First-principles data

* 2×1-reconstructed Si(100) slab with both atoms of every dimer singly Cl-terminated, surface Si atom (bonded to Cl and 2 Si, and to C of the adsorbate; 1.8 Å below the adsorbate-free surface's top heavy atom; one of 2 alike) beside reacted C2H4 (inserted into a surface Si-Si bond), θ = 0.85 nm⁻²: HSE06 ΔSCF on r²SCAN+rVV10 geometries (remark: other products may be lower) Si 2p3/2 binding energy (referenced to the vacuum level of the adsorbate-free surface, calibrated to one measured line) 105.97 eV, Si 2p3/2 BE shift from the substrate signal 0.90 eV
* dissociation of gaseous C$_3$F$_3$⁻ into CF$_2$C and CF⁻, parent molecule: trifluoropropargyl radical: ωB97M-V//ωB97X-D3(BJ) (remark: not checked against measurements) dissociation energy D_0 6.88 eV
* gas-phase reaction MoO2I2 + NH3 → MoO2I(NH2) + HI: ωB97M-V//PBE0-D3(BJ) (remark: not checked against measurements) reaction enthalpy ΔH$_r$ at T = 298 K 38.5 kJ/mol, Gibbs free energy of reaction at 298 K and 1 bar 38 kJ/mol, Gibbs free energy of reaction at 500 K and 1 bar 36 kJ/mol, Gibbs free energy of reaction at 700 K and 1 bar 33 kJ/mol
* polar dissociation of an isolated SiHF$_2$Br molecule to SiHF$_2$⁺ and Br⁻ by electron impact: r²SCAN-D4//ωB97X-D3(BJ) (remark: not checked against measurements) thermochemical onset at 0 K 9.38 eV
* bare W(110) surface, reaction Hf(OtBu)4 → Hf(OtBu)3* + OtBu* (Hf(OtBu)4 = tetrakis(tert-butoxo)hafnium) at a full inhibitor layer of trimethoxy(propyl)silane (bound by Si(nPr)(OMe)3 → SiC5H13O2* + CH2O* + ½ H2; 2.0 per nm²), 1.48 nm² surface unit cell: r²SCAN+rVV10 (remark: not checked against measurements; from a constrained structure, not a true saddle; the inhibitors move aside, over an unknown barrier) apparent activation energy relative to the separated reactants 3.53 eV, activation energy E$_a$ referenced to the adsorbed state 4.60 eV, inhibitor-induced shift in transition-state energy (inhibited minus uninhibited surface, each at its best site) 6.44 eV
* bimolecular gas-phase exchange Zn(C$_2$H$_5$)$_2$ + BH$_3$ → ZnH(C$_2$H$_5$) + BH$_2$CH$_2$CH$_3$: PW6B95-D3(BJ)//ωB97X-D3(BJ) (remark: not checked against measurements) enthalpy change of the reaction at 298 K -41.0 kJ/mol
* (0001) vanadium disilicide surface (P6$_2$22, #180): optB88-vdW//rev-vdW-DF2 (remark: not checked against measurements) surface energy γ 2.2 J/m²
* reaction SiH$_3$Br(g) → SiH$_3$(g) + Br(g): r²SCAN-D4//ωB97X-D3(BJ) (remark: not checked against measurements) BDE at 0 K 3.84 eV
* monoclinic gallia, point defect $\mathrm{Cr_{Ga}}$, Ga sublattice position coordinated by 4 O atoms, mean separation 1.84 Å, total spin magnetization 1 μB (charge state +2), 2 μB (charge state +1), metastable state of the +1 defect: DD-r²SCAN (remark: such values missed their lab check) relaxation energy in charge state +2, from the equilibrium geometry of charge state +1 1.20 eV, Huang–Rhys factor on the q = +2 potential energy surface, starting from the q = +1 structure 23, effective mode energy in charge state +2, one-dimensional +2/+1 configuration coordinate 47 meV, relaxation energy in charge state +1, from the equilibrium geometry of charge state +2 1.30 eV, Huang–Rhys factor on the q = +1 potential energy surface, starting from the q = +2 structure 25, effective mode energy in charge state +1, one-dimensional +2/+1 configuration coordinate 48 meV
* amorphous InGaZnO4 of low density (5.53 g/cm³), O atom (bonded to 2 In and 2 Zn at 1.96 to 2.25 Å), defect-free, quenched sample 6: LAK on r²SCAN geometries (remark: such values missed their lab check; a learned potential made the glass; the sign means little, as η is near 1) NQCC C_Q for ¹⁷O -1.81 MHz
* Al on Hf's site in a stack of monoclinic HfO2(010) between TiN(001) electrodes with 3.7 more O per nm², 10.8 Å from the electrode's outer plane at interface 2, in the monoclinic HfO2, at a site bonded to 7 O, 9.4×10¹³ per cm²: LAK (remark: one site in one model; not checked against measurements) E$_f$(E$_F$ = electrode Fermi level) vs. fcc Al and hcp Hf 2.50 eV
* thermally activated atomic layer deposition of Ru on ruthenium (10$\bar{1}$5) from Ru(C$_6$H$_6$)(η⁴-1,3-cyclohexadiene), O$_2$ and H$_2$ dosed in that order, doses: 10 Pa for 2 s then 100 Pa for 10 s then 100 Pa for 10 s, with 5 s purges, chd: 1,3-cyclohexadiene: a mean-field microkinetic model on rev-vdW-DF2 (worse than guessing on published processes) (remark: this model missed its lab check; every site acts as a step edge in the model; the precursor already loosens a ligand as it lands; the model has no sink for the precursor's carbon, so any that stays limits growth; no growth of Ru; that may be false, as this functional puts deposition too far uphill) net number of Ru atoms deposited per unit area per cycle at 100 °C 0.00 atoms/nm², net number of Ru atoms deposited per unit area per cycle at 200 °C 0.00 atoms/nm²